Computed values

RuH [Fm-3m], (110) surface, 9.8 Å film
functional: BLYP
electron work function: 4.21 eV

Ru$_{2}$Rh$_{2}$NiAl$_{5}$, (110) slab, thickness of about 8 Å, with substitution of the outermost Ru by Cu
functional: r²SCAN
electron work function: 4.87 eV

ThOsSi$_{3}$(100) slab [I4mm], 12.6 Å thick film
functional: r²SCAN
electron work function: 4.17 eV

NaCl-type NpAs(001) slab, 14.3 Å thick film
functional: optPBE-vdW
remark: doubtful: the cell isn't fully relaxed
electron work function: 3.89 eV

HfTiNi$_{2}$(010) slab [P2$_{1}$/m], 9.9 Å thick film
functional: LDA
electron work function: 4.34 eV

Ti$_{4}$InGeC$_{2}$(11$\bar{2}$0) slab [P$\bar{6}$m2], 6.2 Å thick film
functional: r²SCAN
electron work function: 3.38 eV

Mo$_{2}$CoB$_{2}$(100) slab [Immm], 11.0 Å thick film
functional: MS-PBEl
electron work function: 4.27 eV

Ca2GaAl2 [C2/m], (010) surface, 8.9 Å film
functional: BEEF-vdW
electron work function: 3.67 eV

Ir$_{4}$Rh(110) slab [I4/m], 8.5 Å thick film
functional: v2-sregTM
electron work function: 5.15 eV

CuIrS$_{2}$(11$\bar{2}$0) slab [R$\bar{3}$m], 3.6 Å thick film
functional: HSE12s
electron work function: 5.10 eV

CaZnGa3, (100) film, about 8 Å thick, with Mg for the outermost Ca
functional: PBEsol
electron work function: 4.26 eV

Fe$_{2}$Pd$_{8}$Sb(100) slab [C2/m], 6.7 Å thick film
functional: r²SCAN
electron work function: 4.43 eV

MgPdAuZn, (110) film, about 13 Å thick, with Cu for the outermost Au
functional: BEEF-vdW
electron work function: 4.36 eV

InAl$_{8}$(100) slab [I4/mmm], 13.2 Å thick film
functional: HSE06
electron work function: 4.16 eV

CaCuAl(100) slab [Pnma], 7.0 Å thick film
functional: r2SCAN+D3(BJ)-ATM
electron work function: 3.75 eV

AlCu(010) slab [P2$_{1}$/m], 10.0 Å thick film
functional: vdW-DF-C09
electron work function: 4.58 eV

PtCoGe(11$\bar{2}$0) slab [P3m1], 4.0 Å thick film
functional: r²SCAN
remark: doubtful
electron work function: 4.65 eV

MgZrNi$_{2}$, (010) slab, thickness: approx. 10 Å, indexing: ordered cell, substitution: In for outermost Mg
functional: r²SCAN
electron work function: 4.08 eV

TaRh$_{2}$Al(110) slab [P4/mmm], 6.1 Å thick film
functional: PBEsol
electron work function: 4.71 eV

Ti$_{2}$Co(100) slab [I4/mmm], 11.8 Å thick film
functional: BLYP
electron work function: 2.75 eV

Ce$_{2}$Ru$_{2}$Al(110) slab [Cmce], 10.1 Å thick film
functional: HSEsol
electron work function: 3.22 eV

Pd$_{5}$Ni(101) slab [P4/mmm], 10.6 Å thick film
functional: PBEsol
electron work function: 4.88 eV

W$_{5}$Ag(100) slab [Cmmm], 9.1 Å thick film
functional: r2SCAN+SOC
electron work function: 4.94 eV

Ba$_{4}$Zn$_{2}$In(10$\bar{1}$1) slab [R$\bar{3}$m], 9.8 Å thick film
functional: MS-PBEl
electron work function: 2.05 eV

ZrTiAs$_{2}$(11$\bar{2}$0) slab [P$\bar{3}$m1], 5.5 Å thick film
functional: HSE06
electron work function: 4.07 eV

CaLaAuZn(110) slab [F$\bar{4}$3m], 5.2 Å thick film
functional: PBEsol
electron work function: 2.90 eV

CoPd$_{2}$(001) slab [Immm], 8.1 Å thick film
functional: BEEF-vdW
electron work function: 4.81 eV

Ti$_{2}$Mo$_{3}$Si$_{4}$(100) slab [P2$_{1}$/c], 12.3 Å thick film
functional: AM05
electron work function: 4.53 eV

Mo$_{2}$Zn, (10$\bar{1}$0) slab, around 12 Å thick, {211} surface in the parent cubic setting, substitutional W on the outermost Mo sites
functional: MGGAC
electron work function: 4.17 eV

In$_{3}$Sn(111) slab [Pm$\bar{3}$m], 8.1 Å thick film
functional: r²SCAN
remark: doubtful
electron work function: 3.97 eV

TaPt$_{8}$(110) slab [I4/mmm], 5.9 Å thick film
functional: WC
electron work function: 5.33 eV

Ru$_{2}$Co$_{2}$NiAl$_{5}$, (11$\bar{2}$0) slab, thickness: approx. 8 Å, indexing: ordered cell, substitution: Ga for outermost Al
functional: vdW-DF3-opt1
electron work function: 5.00 eV